First-principles data

LaTaNbCu₂ [I-4m2, No. 119] was studied in PET-OMAD-S (machine-learned potential) (remark: doubtful: the cell is unstable against strain in DFT), where its elastic stiffness c11 equals 118.9 GPa, its elastic stiffness c12 equals 169.2 GPa, its elastic stiffness c13 equals 68.33 GPa, its elastic stiffness c33 equals 183.4 GPa and its elastic stiffness c44 equals 80.41 GPa. Within PBEsol, GaAl₅NAs₅ [P3m1, No. 156] (remark: doubtful: the cell is unstable against strain in DFT) is found to have an elastic stiffness c11 of 53.80 GPa, an elastic stiffness c12 of 129.3 GPa, an elastic stiffness c13 of 44.66 GPa, an elastic stiffness c33 of 162.8 GPa and an elastic stiffness c44 of 31.83 GPa. GaSb₃N₃As [P3m1, No. 156] was studied in PBEsol (remark: doubtful: the cell is unstable against strain in DFT), where its elastic stiffness c11 equals 74.10 GPa, its elastic stiffness c12 equals 51.98 GPa, its elastic stiffness c13 equals 21.33 GPa, its elastic stiffness c33 equals 43.88 GPa and its elastic stiffness c44 equals -52.45 GPa. Within MACE-MPA-0 (machine-learned potential), BaH₂CdO₂Cl₂ [P3m1, No. 156] is found to have an elastic stiffness c11 of 40.24 GPa, an elastic stiffness c12 of 38.87 GPa, an elastic stiffness c13 of 17.28 GPa, an elastic stiffness c33 of 31.26 GPa and an elastic stiffness c44 of 8.22 GPa. Cs2TlVSe4 [I-42m] was studied in MACE-MPA-0 (machine-learned potential), where its elastic stiffness c11 equals 27.07 GPa, its elastic stiffness c12 equals 6.25 GPa, its elastic stiffness c13 equals 3.39 GPa, its elastic stiffness c33 equals 36.21 GPa and its elastic stiffness c44 equals -11.44 GPa. NbAu₂ [I4/mmm, No. 139] was studied in MACE-MPA-0 (machine-learned potential) (remark: doubtful: the cell is unstable against strain in DFT), where its elastic stiffness c11 equals 162.8 GPa, its elastic stiffness c12 equals 193.5 GPa, its elastic stiffness c13 equals 157.2 GPa, its elastic stiffness c33 equals 292.2 GPa and its elastic stiffness c44 equals 62.83 GPa. Within PET-MAD-S 1.6 (machine-learned potential), CsNbCl₆ [R-3m, No. 166] is found to have an elastic stiffness c11 of 16.68 GPa, an elastic stiffness c12 of 9.24 GPa, an elastic stiffness c13 of 5.05 GPa, an elastic stiffness c33 of 24.88 GPa and an elastic stiffness c44 of -0.80 GPa. ZnRu₂B₂ [P4/mbm, No. 127] was studied in PBEsol (remark: doubtful: the cell is unstable against strain in DFT), where its elastic stiffness c11 equals 300.4 GPa, its elastic stiffness c12 equals 341.6 GPa, its elastic stiffness c13 equals 190.0 GPa, its elastic stiffness c33 equals 520.4 GPa and its elastic stiffness c44 equals 134.5 GPa. Ca₂CuO₂F₂ [I4/mmm, No. 139] was studied in PBEsol (remark: doubtful: the cell is unstable against strain in DFT), where its elastic stiffness c11 equals 220.1 GPa, its elastic stiffness c12 equals 66.93 GPa, its elastic stiffness c13 equals 51.28 GPa, its elastic stiffness c33 equals 208.6 GPa and its elastic stiffness c44 equals -98.02 GPa. CsLiAg2Te2 [P-3m1] was studied in SevenNet-0+D3(BJ) (machine-learned potential) (remark: doubtful: the cell is unstable against strain in DFT), where its elastic stiffness c11 equals 37.68 GPa, its elastic stiffness c12 equals 31.08 GPa, its elastic stiffness c13 equals 15.76 GPa, its elastic stiffness c33 equals 28.99 GPa and its elastic stiffness c44 equals 4.51 GPa. Ru₃NbN₄ [Pm-3m, No. 221] was studied in PBEsol (remark: doubtful: the cell is unstable against strain in DFT), where its elastic stiffness c11 equals 556.4 GPa, its elastic stiffness c12 equals 226.0 GPa and its elastic stiffness c44 equals -66.69 GPa. Within HSE06, Zr₄V₂C₃ [P31m, No. 157] (remark: doubtful: the cell is unstable against strain in DFT) is found to have an elastic stiffness c11 of 307.9 GPa, an elastic stiffness c12 of 71.25 GPa, an elastic stiffness c13 of 55.74 GPa, an elastic stiffness c33 of 224.9 GPa and an elastic stiffness c44 of -253.6 GPa.